Computed values

CdSnP2 [R3m] (-0.8% uniaxial strain along [1-100]) was studied in DFT (LDA), where its mean atomic volume equals 25 A^3/atom.
Within DFT-HSE06, InGaAlP3 [P3m1, trigonal] is found to have a calculated VBM–CBM gap of 1.6 eV.
SnGe7Si2 [R3m, rhombohedral] was studied in PET-OMat-S (machine-learned potential), where its lowest ω_opt(Γ) (< 0 if imaginary) equals 37.21 cm-1.
BaSrZr2O6 [Pmm2, orthorhombic] (uniaxially strained by +3% along [001]) was studied in PBEsol0, where its calculated smallest valence-to-conduction band gap at the same k-point equals 6.031 eV.
Within rev-vdW-DF2, hcp Pd [P63/mmc] is found to have an average band velocity magnitude at E_F of 2.442 10⁵ m/s.
Cd2SSe [P3m1, trigonal] (pressurized to 0.5 GPa) was studied in SevenNet-l3i5 (machine-learned potential) (remark: without LO-TO splitting), where its top zone-centre optical mode equals 246 cm-1.
Within DFT (LDA), Hg2SeTe [P3m1] is found to have a mean atomic volume of 31 A^3/atom.
WNb2 [Fmmm, orthorhombic] was studied in DFT-PBEsol, where its mass per unit volume equals 12.21 g/cm^3, its mean nearest-neighbour distance equals 2.757 angstrom, its length of lattice vector a equals 3.204 angstrom, its lattice parameter b equals 4.571 angstrom, its cell length c equals 13.73 angstrom and its average distance from the Nb site to its 8 nearest neighbors equals 2.802 angstrom.